Simulation summary

crystal, case, theory, remark, result
the reaction SiH3N(CH3)2* → N(CH3)2* + SiH3* on Si-terminated NbSi2(10-12) precovered with 5.2 I per nm², 1.53 nm² cell, harmonic transition-state theory on RPBE//rev-vdW-DF2, "an adsorbed state may be short-lived; the layer rearranges into a higher form than its reference, and a lower one may exist; may be too fast, as any rise to the separated fragments isn't counted; further bonds break past the saddle; the reactant is unbound in this method, so this means little", log10 of the forward rate constant in s⁻¹ (200 °C) -1.3; log10 of the forward rate constant in s⁻¹ (300 °C) 1.0; log10 of the forward rate constant in s⁻¹ (400 °C) 2.6
reaction Al(CH3CH(CH2)CH3)2(EtCp)* → Al(CH3CH(CH2)CH3)2* + (EtCp)* on Al-terminated RuAl(100), -, harmonic transition-state theory on RPBE//rev-vdW-DF2, "an adsorbate's ring lies on the surface, and has nearly left its metal; no saddle, and the path may rise further", log10 of the forward rate constant in s⁻¹ (200 °C) 11.4; log10 of the forward rate constant in s⁻¹ (300 °C) 11.5; log10 of the forward rate constant in s⁻¹ (400 °C) 11.6
the reaction SiH3CH3* → CH3* + SiH3* on Ni/Si-terminated NiSi(111) precovered with 0.6 iPr-dad per nm², "1.54 nm² cell, iPr-dad: 1,4-diisopropyl-1,4-diazabutadiene", harmonic transition-state theory on rev-vdW-DF2, "this method missed its lab check on clean surfaces' barriers; an adsorbed state may be short-lived; a lower path, on which other bonds change too, may exist", log10 of the forward rate constant in s⁻¹ (200 °C) -6.4; log10 of the forward rate constant in s⁻¹ (300 °C) -3.3; log10 of the forward rate constant in s⁻¹ (400 °C) -1.1
the reaction CH2F2* → CHF2* + H* on Rh(100), -, harmonic transition-state theory on optB88-vdW//rev-vdW-DF2, the same calculation in rev-vdW-DF2 missed its lab check on barriers, "log10 of the forward rate constant in s⁻¹ (200 °C) 6.7; log10 of the forward rate constant in s⁻¹ (300 °C) 7.5; log10 of the forward rate constant in s⁻¹ (400 °C) 8.2; log10 of the backward rate constant in s⁻¹ (300 °C, per site at unit coverages) 5.0; log10 of the reaction probability per collision from the gas (300 °C) -4.9"
HCOOH* dissociation into HCO* and OH* on Cl-precovered Ir(111) (7.8 Cl/nm²), 1.03 nm² cell, harmonic transition-state theory on r2SCAN+rVV10//rev-vdW-DF2, "the same calculation in rev-vdW-DF2 missed its lab check on clean surfaces' barriers; the layer rearranges into a higher form than its reference, and a lower one may exist; the search may have missed a lower arrangement of the layer", "log10 of the forward rate constant in s⁻¹ (200 °C) 0.2; log10 of the forward rate constant in s⁻¹ (300 °C) 1.9; log10 of the forward rate constant in s⁻¹ (400 °C) 3.2; log10 of the backward rate constant in s⁻¹ (300 °C, per site at unit coverages) 8.2; log10 of the reaction probability per collision from the gas (300 °C, if the layer doesn't block it) -10.8"
decomposition of adsorbed CH2NN to adsorbed CH2 and adsorbed N2 on the Pt(111) surface, -, harmonic transition-state theory on RPBE//rev-vdW-DF2, -, "log10 of the forward rate constant in s⁻¹ (200 °C) 9.8; log10 of the forward rate constant in s⁻¹ (300 °C) 10.5; log10 of the forward rate constant in s⁻¹ (400 °C) 11.0; log10 of the backward rate constant in s⁻¹ (300 °C, per site at unit coverages) 0.9"
the reaction MoCl4* + SiI3* → MoCl3* + SiClI3* on Si-terminated Mo5Si3(110), -, harmonic transition-state theory on r2SCAN+rVV10//rev-vdW-DF2, "the same calculation in rev-vdW-DF2 missed its lab check on barriers; a bond is so stretched that an adsorbate may be little more than its pieces; close to its periodic image, so may depend on the cell's size; the barrier may be far too high, as the path may not begin at the reactant's lowest pose; the path may not begin at the reactant's pose; only an estimate, as no saddle converged; further bonds break past the saddle", "log10 of the forward rate constant in s⁻¹ (200 °C, per site at unit coverages) -10.7; log10 of the forward rate constant in s⁻¹ (300 °C, per site at unit coverages) -6.3; log10 of the forward rate constant in s⁻¹ (400 °C, per site at unit coverages) -3.3"
the reaction MoO2Cl2* → MoOCl2* + O* on Mo(321) precovered with 7.2 Cl per nm², 1.11 nm² cell, harmonic transition-state theory on rev-vdW-DF2, "this method missed its lab check on clean surfaces' barriers; the layer rearranges into a higher form than its reference, and a lower one may exist; may be too fast, as any rise to the separated fragments isn't counted", "log10 of the forward rate constant in s⁻¹ (200 °C) 7.7; log10 of the forward rate constant in s⁻¹ (300 °C) 8.6; log10 of the forward rate constant in s⁻¹ (400 °C) 9.3; log10 of the reaction probability per collision from the gas (300 °C, if the layer doesn't block it) 0.0"
reaction AlH2(Cp)* → AlH(Cp)* + H* on Al-terminated NiAl(100), -, harmonic transition-state theory on RPBE//rev-vdW-DF2, "an adsorbate's ring lies on the surface, and has nearly left its metal", "log10 of the forward rate constant in s⁻¹ (200 °C) 6.9; log10 of the forward rate constant in s⁻¹ (300 °C) 8.1; log10 of the forward rate constant in s⁻¹ (400 °C) 8.9; log10 of the backward rate constant in s⁻¹ (300 °C, per site at unit coverages) 6.8"
dissociation of adsorbed N2H4 into 2 adsorbed NH2 on Ru(0001) with 2.9 preadsorbed PF3 per nm², 1.02 nm² cell, harmonic transition-state theory on optB88-vdW//rev-vdW-DF2, the same calculation in rev-vdW-DF2 missed its lab check on clean surfaces' barriers, "log10 of the forward rate constant in s⁻¹ (200 °C) 9.8; log10 of the forward rate constant in s⁻¹ (300 °C) 10.4; log10 of the forward rate constant in s⁻¹ (400 °C) 10.8; log10 of the backward rate constant in s⁻¹ (300 °C, per site at unit coverages) -3.8"
bond-breaking step Al(CH3)Cl* → AlCl* + CH3* on η2-CuAl(001) (b < c < a) terminated in Al/Cu, -, harmonic transition-state theory on RPBE//rev-vdW-DF2, -, "log10 of the forward rate constant in s⁻¹ (200 °C) 5.7; log10 of the forward rate constant in s⁻¹ (300 °C) 6.9; log10 of the forward rate constant in s⁻¹ (400 °C) 7.8; log10 of the backward rate constant in s⁻¹ (300 °C, per site at unit coverages) 8.4"
conversion of adsorbed Hf(NH2)F3 to adsorbed Hf(HF)(NH)F2 on the Hf/N-terminated HfN(100) surface, -, harmonic transition-state theory on optB88-vdW//rev-vdW-DF2, "the same calculation in rev-vdW-DF2 missed its lab check on barriers; probably too high; no saddle, and the path may rise further", log10 of the forward rate constant in s⁻¹ (200 °C) -16.4; log10 of the forward rate constant in s⁻¹ (300 °C) -10.9; log10 of the forward rate constant in s⁻¹ (400 °C) -7.0; log10 of the backward rate constant in s⁻¹ (300 °C) 11.8
dissociation of adsorbed SiH2Br2 to adsorbed SiH2Br and Br on Sc/Si-terminated ScSi(010) (unit cell with c < a < b), -, harmonic transition-state theory on RPBE//rev-vdW-DF2, an adsorbate has partly split; it probably has a faster way to split; no saddle was found on the path, log10 of the forward rate constant in s⁻¹ (200 °C) 13.0; log10 of the forward rate constant in s⁻¹ (300 °C) 13.1; log10 of the forward rate constant in s⁻¹ (400 °C) 13.1
elementary step SiI3OC(CH3)(CHC(CH3)(O))* → acac* + SiI3* over the Co/Si-terminated CoSi2(110) slab, acac: acetylacetonate, harmonic transition-state theory on RPBE//rev-vdW-DF2, "a lower, chelated state may have been missed; a lower path, on which other bonds change too, may exist; the reactant is unbound in this method, so this means little", log10 of the forward rate constant in s⁻¹ (200 °C) 6.8; log10 of the forward rate constant in s⁻¹ (300 °C) 8.0; log10 of the forward rate constant in s⁻¹ (400 °C) 8.7
elementary step AlH(CH3)2* + * → AlH(CH3)* + CH3* on Al-terminated Ni2Al3(10-11), -, harmonic transition-state theory on RPBE//rev-vdW-DF2, -, "log10 of the forward rate constant in s⁻¹ (200 °C) 8.7; log10 of the forward rate constant in s⁻¹ (300 °C) 9.2; log10 of the forward rate constant in s⁻¹ (400 °C) 9.6; log10 of the backward rate constant in s⁻¹ (300 °C, per site at unit coverages) 4.5; log10 of the reaction probability per collision from the gas (300 °C) 0.0"
the reaction Co(tmeda)Cl2* → Co(CH3N(CH2)CH2CH2N(CH3)CH3)Cl2* + H* on Co/Si-terminated CoSi(100) precovered with 3.8 I per nm², "1.56 nm² cell, tmeda: tetramethylethylenediamine", harmonic transition-state theory on rev-vdW-DF2, "this method missed its lab check on clean surfaces' barriers; the search may have missed a lower arrangement of the layer; may be too fast, as any rise to the separated fragments isn't counted", log10 of the forward rate constant in s⁻¹ (200 °C) -1.1; log10 of the forward rate constant in s⁻¹ (300 °C) 1.1; log10 of the forward rate constant in s⁻¹ (400 °C) 2.7
TaF5* → TaF4* + F* on Si-terminated TaSi2(10-12) with 15.7 F nm⁻² preadsorbed, 1.53 nm² cell, harmonic transition-state theory on optB88-vdW//rev-vdW-DF2, "the same calculation in rev-vdW-DF2 missed its lab check on clean surfaces' barriers; the surface itself rearranges; the layer rearranges into a lower form than its reference; an adsorbed state may be short-lived; it may split as it lands; the layer has a lower arrangement that the search missed; counts from the reactant's rearranged layer; the search may have missed a lower arrangement of the layer; may include a further rebuilding of the surface; may be too fast, as any rise to the separated fragments isn't counted", log10 of the forward rate constant in s⁻¹ (200 °C) 6.3; log10 of the forward rate constant in s⁻¹ (300 °C) 7.3; log10 of the forward rate constant in s⁻¹ (400 °C) 8.1
reaction NiCp(NO)* → Ni(cyclo[CCHCHCHCH])(NO)* + H* on Ni-terminated δ-Ni2Si(100) (axes b < a < c) precovered with 2.9 N(CH3)2 per nm², 1.05 nm² cell, harmonic transition-state theory on RPBE//rev-vdW-DF2, "the layer rearranges into a higher form than its reference, and a lower one may exist; an adsorbate's ring lies on the surface, and has nearly left its metal; the surface itself rearranges; may be too fast, as any rise to the separated fragments isn't counted", log10 of the forward rate constant in s⁻¹ (200 °C) 5.1; log10 of the forward rate constant in s⁻¹ (300 °C) 6.7; log10 of the forward rate constant in s⁻¹ (400 °C) 7.9
dissociation of adsorbed SiHI3 into adsorbed SiI3 and H on Mo/Si-terminated tetragonal MoSi2(110), -, harmonic transition-state theory on rev-vdW-DF2, this method missed its lab check on barriers; it probably has a faster way to split, "log10 of the forward rate constant in s⁻¹ (200 °C) 8.0; log10 of the forward rate constant in s⁻¹ (300 °C) 8.9; log10 of the forward rate constant in s⁻¹ (400 °C) 9.6; log10 of the backward rate constant in s⁻¹ (300 °C, per site at unit coverages) 6.7; log10 of the reaction probability per collision from the gas (300 °C) 0.0"
dissociation of adsorbed SiFI2 into adsorbed SiI2 and adsorbed F on the Si-terminated (021) surface of ZrSi2 (c < a < b setting), -, harmonic transition-state theory on rev-vdW-DF2, this method missed its lab check on barriers, "log10 of the forward rate constant in s⁻¹ (200 °C) 4.8; log10 of the forward rate constant in s⁻¹ (300 °C) 6.1; log10 of the forward rate constant in s⁻¹ (400 °C) 7.1; log10 of the backward rate constant in s⁻¹ (300 °C, per site at unit coverages) 3.6"